Calculated properties

With r²SCAN, we obtain for Bi12NaO20 in I23 a mass density of 9.06 g/cm³, a ΔE vs. competing phases of 82 meV per atom, a cohesive energy of the solid of 3.77 eV/atom and a total DOS at the Fermi energy of 0.55 per eV per atom. Calculations on Sc6BaTe8 in P2/m with r²SCAN yield a mass density of 5.23 g/cm³, a ΔE vs. competing phases of 76 meV per atom, a cohesive energy of the solid of 4.40 eV/atom and a total DOS at the Fermi energy of 0.60 per eV per atom. With PBEsol, we obtain for Nb2ThC3 in Immm a mass density of 9.17 g/cm³, a ΔE vs. competing phases of 17 meV per atom and a total DOS at the Fermi energy of 0.28 per eV per atom. Calculations on Co2MgGe in Fm-3m with r²SCAN yield a mass density of 7.32 g/cm³, a ΔE vs. competing phases of 126 meV per atom, a cohesive energy of the solid of 3.78 eV/atom and a total DOS at the Fermi energy of 0.21 per eV per atom. Calculations on scheelite-type PuGeO4 with r2SCAN+rVV10 yield a mass density of 8.96 g/cm³, a ΔE vs. competing phases of 49 meV per atom and a cohesive energy of the solid of 5.91 eV/atom. Calculations on TaSi4N7 in F-43m with r²SCAN yield a mass density of 4.79 g/cm³, a ΔE vs. competing phases of 191 meV per atom and a cohesive energy of the solid of 6.09 eV/atom. With r2SCAN+rVV10, we obtain for TaGaCs2Se4S in C2/m a mass density of 4.52 g/cm³, a ΔE vs. competing phases of 124 meV per atom and a cohesive energy of the solid of 4.07 eV/atom. With r²SCAN, we obtain for zinc tin phosphide (ZnSnP2) in Cm a mass density of 4.52 g/cm³, a ΔE vs. competing phases of 18 meV per atom and a cohesive energy of the solid of 3.13 eV/atom. In the lab, ZnSnP2 (chalcopyrite, I-42d) shows a density of 4.527 g/cm³ (X-ray). With r2SCANh, we obtain for PdSb32O47 in P1 a mass density of 5.72 g/cm³. Calculations on Ni2Li2B in P4/mbm with r²SCAN yield a mass density of 4.32 g/cm³, a ΔE vs. competing phases of 27 meV per atom, a cohesive energy of the solid of 3.92 eV/atom and a total DOS at the Fermi energy of 0.21 per eV per atom. With r²SCAN, we obtain for Ti2Hf2N3 in R-3m a mass density of 9.75 g/cm³, a ΔE vs. competing phases of 53 meV per atom, a cohesive energy of the solid of 6.90 eV/atom and a total DOS at the Fermi energy of 0.34 per eV per atom. Calculations on VNiKO4 in R-3 with r2SCAN+U yield a mass density of 3.38 g/cm³ and a ΔE vs. competing phases of -18 meV per atom.